ThMgPd$_{2}$Ge$_{2}$ [No. 164] by r2SCAN -> real part of the dielectric function at 633 nm 4.4, imaginary permittivity ε″ at 633 nm 12
MgCuSi [No. 44] by r2SCAN -> real part of the dielectric function at 633 nm 9.3, imaginary permittivity ε″ at 633 nm 22
BaAg$_{5}$ [No. 216] by r2SCAN -> real part of the dielectric function at 633 nm -8.1, imaginary permittivity ε″ at 633 nm 12
ScNiGaN [No. 129] by r2SCAN -> real part of the dielectric function at 633 nm 5.4, imaginary permittivity ε″ at 633 nm 16
HfNiPdZn [No. 119] by r2SCAN -> real part of the dielectric function at 633 nm 3.4, imaginary permittivity ε″ at 633 nm 24
Zr$_{3}$TaSi$_{2}$ [No. 42] by r2SCAN -> real part of the dielectric function at 633 nm 1.8, imaginary permittivity ε″ at 633 nm 23
ScNi2Ag [P4/mmm] by r2SCAN -> real part of the dielectric function at 633 nm -1.9, imaginary permittivity ε″ at 633 nm 33
Ti$_{2}$IrZn [No. 123] by r2SCAN -> real part of the dielectric function at 633 nm 0.48, imaginary permittivity ε″ at 633 nm 25